According to AM05, triclinic BiLi2RbBr3Cl3 [No. 1] has a mixing energy relative to RbLi2BiCl6 and RbLi2BiBr6 in the R-3 structure of -1.385 meV atom⁻¹.